Formula, Symmetry, Theory, Result
SrBeUN3, P21/m, r²SCAN, U spin moment magnitude (with SOC) 0.82 Bohr magnetons
Hf2Fe3Ge, P63/mmc, r²SCAN, Hf spin moment magnitude (with SOC) 0.49 Bohr magnetons; Fe spin moment magnitude (with SOC) 2.19 Bohr magnetons; total spin magnetization with SOC 4.61 μB per formula unit
Ac2CrTeO8, P-1, r²SCAN, Cr spin moment magnitude (with SOC) 1.66 Bohr magnetons
Zr6MnIr5, Cmmm, r²SCAN, Zr spin moment magnitude (with SOC) 0.13 Bohr magnetons; Mn spin moment magnitude (with SOC) 3.25 Bohr magnetons
K2Sr2NpO6, C2/m, r²SCAN, Np spin moment magnitude (with SOC) 0.95 Bohr magnetons; total spin magnetization with SOC 0.95 μB per formula unit
Ba3Ru2IrO9, R-3m, r²SCAN, Ru spin moment magnitude (with SOC) 1.06 Bohr magnetons
Ba2PdAmO6, Fm-3m, r²SCAN, Pd spin moment magnitude (with SOC) 0.18 Bohr magnetons; Am spin moment magnitude (with SOC) 4.20 Bohr magnetons; total spin magnetization with SOC 4.82 μB per formula unit
Ra2AmOsO6, Fm-3m, r²SCAN, Am spin moment magnitude (with SOC) 4.89 Bohr magnetons; Os spin moment magnitude (with SOC) 1.21 Bohr magnetons; total spin magnetization with SOC 2.92 μB per formula unit
PbCu(CO3)2, P-1, r²SCAN, Cu spin moment magnitude (with SOC) 0.70 Bohr magnetons
TaV4Fe5, P4/mmm, r²SCAN, Ta spin moment magnitude (with SOC) 0.19 Bohr magnetons; V spin moment magnitude (with SOC) 1.28 Bohr magnetons; total spin magnetization with SOC 4.64 μB per formula unit
Gd3Mg3HgIn2, P-62m, r²SCAN, Gd spin moment magnitude (with SOC) 7.17 Bohr magnetons
Cs2USe3, C2/m, r²SCAN+rVV10, U spin moment magnitude (with SOC) 1.86 Bohr magnetons
Co2NiIr, P2/m, r²SCAN, Ni spin moment magnitude (with SOC) 0.64 Bohr magnetons; Ir spin moment magnitude (with SOC) 0.56 Bohr magnetons; total spin magnetization with SOC 4.96 μB per formula unit
KPuSnF6, P3, r²SCAN, Pu spin moment magnitude (with SOC) 4.32 Bohr magnetons
Tl2AgCrCl6, C2/m, r²SCAN+U+rVV10, Cr spin moment magnitude (with SOC) 2.77 Bohr magnetons
CoNi12Sb3, P4/mmm, r²SCAN, Co spin moment magnitude (with SOC) 2.11 Bohr magnetons; total spin magnetization with SOC 4.16 μB per formula unit